gaseous Ge(MeCp)2⁺ (doublet, rearranged, cation of: bis(methylcyclopentadienyl)germanium) was studied in ωB97X-D3(BJ), where its zero-point energy equals 6.050 eV.
Within ωB97X-D3(BJ), gaseous Ti(SiH3)(NMe2)3⁻ (doublet, anion of: tris(dimethylamido)(silyl)titanium) is found to have a zero-point energy of 7.235 eV.
Within ωB97X-D3(BJ), gaseous Mg(NEtMe)2 (name: bis(ethylmethylamido)magnesium) is found to have a zero-point energy of 5.981 eV.
Within ωB97X-D3(BJ), gaseous Mg(EtCp)F (name: (ethylcyclopentadienyl)fluoromagnesium) is found to have a zero-point energy of 3.903 eV.
Within ωB97X-D3(BJ), gaseous Ni(CO)2(NCMe)⁺ (doublet, rearranged, cation of: (acetonitrile)dicarbonylnickel) is found to have a zero-point energy of 1.703 eV.
Within ωB97X-D3(BJ), gaseous LaCp2(SiH3) (name: bis(cyclopentadienyl)(silyl)lanthanum) is found to have a zero-point energy of 5.223 eV.
gaseous Y(NEtMe)2(OH) (name: bis(ethylmethylamido)(hydroxo)yttrium) was studied in ωB97X-D3(BJ), where its zero-point energy equals 6.305 eV.
gaseous WF5(NiPr2)⁻ (doublet, anion of: (diisopropylamido)pentafluorotungsten) was studied in ωB97X-D3(BJ), where its zero-point energy equals 5.640 eV.
gaseous SeCl(NHtBu)⁻ (doublet, in loosely held pieces, anion of: (tert-butylamido)chloroselenium) was studied in ωB97X-D3(BJ), where its zero-point energy equals 3.798 eV.
Within ωB97X-D3(BJ), gaseous Pt(CO)3(SMe2) (name: tricarbonyl(dimethyl sulfide)platinum) is found to have a zero-point energy of 2.758 eV.
Within ωB97X-D3(BJ), gaseous WCl5(OtBu)⁺ (doublet, cation of: (tert-butoxo)pentachlorotungsten) (remark: the ion is at best metastable) is found to have a zero-point energy of 3.636 eV.
gaseous Mg(OH)(hfac) (name: (hexafluoroacetylacetonato)(hydroxo)magnesium) was studied in ωB97X-D3(BJ), where its zero-point energy equals 2.197 eV.
gaseous SeH(hmds)⁺ (doublet, cation of: (bis(trimethylsilyl)amido)hydridoselenium) was studied in ωB97X-D3(BJ), where its zero-point energy equals 6.523 eV.
gaseous CoCp(NCMe) (name: (acetonitrile)(cyclopentadienyl)cobalt) was studied in ωB97X-D3(BJ) (remark: a ground state's spin is unsure), where its zero-point energy equals 3.606 eV.
gaseous Co(CO)(NO)(py) (name: carbonyl(nitrosyl)(pyridine)cobalt) was studied in ωB97X-D3(BJ), where its zero-point energy equals 2.895 eV.
Within ωB97X-D3(BJ), gaseous AlMe2(NC4H8) (name: dimethyl(pyrrolidino)aluminium) is found to have a zero-point energy of 5.219 eV.